Calculated properties

C2H3HgClN [P21/m] was studied in rev-vdW-DF2, where its formation energy equals 0.04 eV per atom.
tetragonal Mg2Zr2AgPdIn2 [P-4m2] was studied in SevenNet-l3i5 (machine-learned potential), where its formation energy equals -0.28 eV per atom.
Within PBEsol, WMoPd<sub>4</sub> [P4/mmm, tetragonal] ([001]–[110] shear strain: +4.5%) is found to have a reflectance at 589 nm of 57.62 %, a refractive index at 589 nm of 2.583, an extinction coefficient at 589 nm of 3.397, a refractive index at 193 nm of 0.992 and an extinction coefficient at 193 nm of 2.272.
NaAgZnSnS4 [I-4] (+1% biaxial strain in the (100) plane) was studied in PBEsol, where its calculated band gap equals 0.80 eV.
Ag<sub>6</sub>PNbS<sub>8</sub> [P-4m2, tetragonal] was studied in r2SCAN, where its formation energy equals -0.36 eV per atom.
HgMg2Zn2SeTe4 [Cm] was studied in r2SCAN, where its lattice constant a equals 36.12 Å, its lattice constant b equals 4.416 Å, its lattice constant c equals 7.685 Å, its density equals 5.265 g/cm³, its mean distance to the nearest neighbour equals 2.656 Å and its β of the conventional cell equals 93.77 °.
Within PBEsol+SOC, Mn<sub>2</sub>OsSi [F-43m, cubic] (cell parameters taken from Mn<sub>2</sub>FeSi) is found to have a net magnetic moment of 0.50 μB per atom.
Within DD-RSH-CAM, Cu<sub>2</sub>ZrS<sub>3</sub> [P2<sub>1</sub>/m, monoclinic] is found to have a calculated smallest direct gap of 1.702 eV.
MgNi2Si2 [Cmcm] was studied in PBEsol, where its formation energy equals -0.47 eV per atom.
Within r2SCAN, LaY<sub>3</sub>Co<sub>2</sub>In<sub>2</sub> [Cm, monoclinic] is found to have a shortest distance from La to its first shell of neighbours of 2.492 Å and a longest distance from La to its first shell of neighbours of 2.492 Å.
In<sub>3</sub>AlP<sub>2</sub>Sb<sub>2</sub> [Pm, monoclinic] was studied in PBEsol, where its volume equals 28.4 Å³ per atom.
Within DD-PBE0, RbScS2 [P63/mmc] is found to have a calculated band gap of 3.16 eV.